Simulation summary

Task: estimate the r2SCAN+rVV10 result for rhombohedral AgCu$_{2}$Al$_{4}$ (R$\bar{3}$m) (at 8 GPa).
Answer: DOS within ~0.2 eV of E$_{F}$ 0.255 states/eV per atom

Task: estimate the HSE06 result for tetragonal LaCoGe (P4/nmm) (-2.25% biaxial strain in the (001) plane).
Answer: DOS within ~0.2 eV of E$_{F}$ 0.440 states/eV per atom, DOS spin polarization near E$_{F}$ 0.36 % and maximum spin magnetic moment on a single atom 0.852 Bohr magnetons

Task: estimate the LDA result for CrRu2Rh6 (C2/m).
Answer: DOS within ~0.2 eV of E$_{F}$ 1.125 states/eV per atom

Task: estimate the r2SCAN result for rhombohedral Sn$_{3}$Te$_{4}$ (R$\bar{3}$m) (on the lattice of Pt3Te4).
Answer: DOS within ~0.2 eV of E$_{F}$ 0.277 states/eV per atom

Task: estimate the PBEsol result for monoclinic Zr$_{2}$NiGeSi (C2/m) (+2.4% biaxial strain in the (001) plane, other dimensions held).
Answer: DOS within ~0.2 eV of E$_{F}$ 0.583 states/eV per atom, strain energy per atom 20.27 meV per atom and ⟨σ$_{∥}$⟩ (tension positive) 7.947 GPa

Q: What does PBEsol give for monoclinic Sr$_{3}$Zn$_{4}$Si$_{2}$ (C2/m)?
A: The DOS within ~0.2 eV of E$_{F}$ is 0.453 states/eV per atom.

Q: What does optB86b-vdW give for orthorhombic MnNi$_{3}$Se$_{2}$S$_{2}$ (Cmm2)?
A: The DOS within ~0.2 eV of E$_{F}$ is 0.548 states/eV per atom.

Q: What does PBEsol give for rhombohedral LiPrS$_{2}$ (R$\bar{3}$m) (remark: doubtful: the cells may be in different spin or electronic states, so their differences needn't come from the stated change)?
A: The DOS within ~0.2 eV of E$_{F}$ is 1.613 states/eV per atom and the ⟨v$_{F}$⟩ is 0.607 10⁵ m/s.

Task: estimate the HSE06 result for tetragonal InPd$_{6}$Te (P4/mmm) (-1% uniaxial strain along [110]).
Answer: DOS within ~0.2 eV of E$_{F}$ 0.310 states/eV per atom, strain energy per atom 0.797 meV per atom and tension-positive uniaxial stress -1.512 GPa

Q: What does HSE06 give for rhombohedral In$_{5}$As$_{4}$Sb (R$\bar{3}$m)?
A: The DOS within ~0.2 eV of E$_{F}$ is 0.356 states/eV per atom.

Q: What does LAK give for orthorhombic TaAg$_{2}$ (Immm) (remark: doubtful)?
A: The DOS within ~0.2 eV of E$_{F}$ is 0.252 states/eV per atom.

Task: estimate the PBEsol result for FeCo8 (I4/mmm) (-1% uniaxial strain along [100]).
Answer: DOS within ~0.2 eV of E$_{F}$ 1.053 states/eV per atom, DOS spin polarization near E$_{F}$ -68.98 %, maximum spin magnetic moment on a single atom 2.532 Bohr magnetons, strain energy per atom 1.011 meV per atom and tension-positive uniaxial stress -2.990 GPa

Q: What does HSE12 give for monoclinic WCo$_{4}$Rh$_{4}$ (Cm)?
A: The DOS within ~0.2 eV of E$_{F}$ is 0.365 states/eV per atom, the DOS spin polarization near E$_{F}$ is -34.65 % and the maximum spin magnetic moment on a single atom is 2.322 Bohr magnetons.

Q: What does vdW-DF2 give for rhombohedral RbSmO$_{2}$ (R$\bar{3}$m)?
A: The DOS within ~0.2 eV of E$_{F}$ is 1.209 states/eV per atom, the ⟨v$_{F}$⟩ is 0.417 10⁵ m/s, the DOS spin polarization near E$_{F}$ is 100 % and the maximum spin magnetic moment on a single atom is 4.963 Bohr magnetons.

Task: estimate the optB88-vdW result for Au4Ni3 (Cm).
Answer: DOS within ~0.2 eV of E$_{F}$ 1.173 states/eV per atom, DOS spin polarization near E$_{F}$ -54.35 % and maximum spin magnetic moment on a single atom 0.315 Bohr magnetons

Task: estimate the r2SCAN-L result for tetragonal GaPd$_{6}$Te (P4/mmm).
Answer: DOS within ~0.2 eV of E$_{F}$ 0.602 states/eV per atom

Q: What does HSE06 give for orthorhombic Hf$_{2}$NbAl (Cmcm) (-2% uniaxial strain along [001])?
A: The DOS within ~0.2 eV of E$_{F}$ is 0.601 states/eV per atom, the strain energy per atom is 4.635 meV per atom and the tension-positive uniaxial stress is -3.634 GPa.

Task: estimate the HSE06 result for hexagonal titanium(IV) carbide (P$\bar{6}$m2).
Answer: DOS within ~0.2 eV of E$_{F}$ 0.102 states/eV per atom

Task: estimate the AM05 result for hexagonal FeGa$_{6}$Ge$_{2}$ (P$\bar{6}$2m) (on the lattice of FeAl6Ge2).
Answer: DOS within ~0.2 eV of E$_{F}$ 0.315 states/eV per atom

Task: estimate the MGGAC result for trigonal ZrCo$_{2}$As$_{2}$ (P$\bar{3}$m1) (remark: doubtful: the average over energy may be far from the value at the Fermi level itself, and can even change the other way).
Answer: DOS within ~0.2 eV of E$_{F}$ 0.858 states/eV per atom

Q: What does HSE06 give for rhombohedral Sc$_{4}$Ir$_{2}$Zn (R$\bar{3}$m)?
A: The DOS within ~0.2 eV of E$_{F}$ is 0.522 states/eV per atom.

Q: What does v2-sregTM give for CdRhSi2 (P4/nmm)?
A: The DOS within ~0.2 eV of E$_{F}$ is 0.301 states/eV per atom.

Q: What does MS1 give for orthorhombic NbV$_{2}$As (Cmcm) (on the lattice of NbV2P)?
A: The DOS within ~0.2 eV of E$_{F}$ is 0.549 states/eV per atom.

Task: estimate the r2SCAN+SOC result for rhombohedral tungsten diboride (R$\bar{3}$m).
Answer: DOS within ~0.2 eV of E$_{F}$ 0.111 states/eV per atom